Formula	System	Method	Remark	Result
the reaction Ru(OH)* → RuO* + H* on Ru(0001)	-	harmonic transition-state theory on optB88-vdW//rev-vdW-DF2	the same calculation in rev-vdW-DF2 missed its lab check on barriers	lg(k_fwd/s⁻¹) at 200 °C -0.6; lg(k_fwd/s⁻¹) at 300 °C 1.6; lg(k_fwd/s⁻¹) at 400 °C 3.1; log10(k_rev/s⁻¹) at 300 °C, per site at unit coverages 2.8
InGaZnO₄ in the amorphous state	O atom (bonded to 2 In and 2 Ga; 3.05 Å from the defect) at interstitial H (charge -1; as H on metal; nearest metals Ga at 1.6 Å, Zn at 2.9 Å, Ga at 3.2 Å, In at 3.2 Å and Ga at 3.3 Å)	r2SCAN	such values missed their lab check; a learned potential made the glass; usually not the lowest form at this charge	¹⁷O quadrupole coupling constant (C_Q) -1.73 MHz; electric field gradient asymmetry parameter 0.47
Si(100)(2×1)-Cl, one Cl atop each dimer atom	etch step (*Ge)2(*GeCl)SiCl → the surface without it + SiCl2(g) (SiCl2 leaving, with its neighbour's Cl; Ge in place of three of the site's Si neighbours), 1.18 nm² surface cell	r2SCAN+rVV10	-	ΔZPE of the barrier -0.08 eV
SiOCH model surface of methylated a-SiO₂ (2.8 Si-CH₃/nm², 1.4 OH/nm²)	reaction Ru(dmbd)(CO)3 → Ru(dmbd)(CO)2* + CO (Ru(dmbd)(CO)3 = tricarbonyl(2,3-dimethylbutadiene)ruthenium) at a full inhibitor layer of (dimethylamino)trimethylsilane (bound by SiMe3(NMe2) + H* → SiC3H9* + C2H7N; 0.7 per nm²), cell footprint 1.45 nm², gas pressure set to 10 Pa	transition-state theory on r2SCAN+rVV10	not checked against measurements; from a constrained structure, not a true saddle; one patch of a glass that a learned potential made; the slab may have a lower form; with estimated vibrations	Arrhenius E_a of the reaction from the adsorbed state at 250 °C 1.86 eV; log10(A / s⁻¹) for the reaction from the adsorbed state at 250 °C 13.0; log10(k/s⁻¹) from the adsorbed state at 250 °C -4.9; lg of the reactive collision probability at the surface at 250 °C -18.7
amorphous HfO2 with 6.7 F per nm²	surface Hf atom (bonded to 5 O and F, and to N of the adsorbate; 3.3 Å below the adsorbate-free surface's top heavy atom) beside intact adsorbed pyridine, coverage 0.84 per nm²	r2SCAN ΔSCF on r2SCAN+rVV10 geometries	its lab check passed, but had no case like this; one small patch, and a learned potential made the glass; the surface is metastable, as it has a lower form; its calibration, in a metal, may not carry over; less sure for a transition metal in a compound	Hf 4f7/2 XPS binding energy referred to the vacuum level of the surface before adsorption and calibrated to a single measured peak 22.56 eV
4H-SiC	S_C, Wyckoff site 2b, coordination number 4 with Si ligands, mean distance 1.88 Å, optimal growth conditions for this dopant, elemental-referenced chemical potentials -1.14 eV (S) and -0.59 eV (C)	r2SCAN with HSE06 band edges	not converged with the cell's size; not checked against measurements	charge-state +2 formation energy (E_F at the VB maximum) -0.71 eV; defect formation energy with E_F halfway between the VBM and CBM 2.43 eV